DFT results

formula & symmetry & system & method & result \\
\hline
strontium tin sulfide (SrSnS$_{3}$) & Pnma & - & r2SCAN+rVV10 & volumetric mass density 4.45 g/cc; decomposition energy (negative if stable) -23 meV/atom; cohesive energy 4.27 eV atom⁻¹ \\
sodium lithium chromium oxide (NaLi$_{2}$CrO$_{4}$) & I$\bar{4}$2m & - & r2SCAN+U & volume 11.2 Å³ per atom \\
Cu$_{3}$AsTe$_{4}$ & I$\bar{4}$2m & - & HSE06+D3 & volumetric mass density 6.39 g/cc; decomposition energy (negative if stable) 51 meV/atom \\
(10$\bar{1}$4)-oriented dolomite-type SrSn(BO$_{3}$)$_{2}$ surface & - & atoms: as cut & DFT (r2SCAN) & E$_{vac}$ − E$_{VBM}$ (semilocal DFT) 7.40 eV; electron affinity at the semilocal level 2.75 eV \\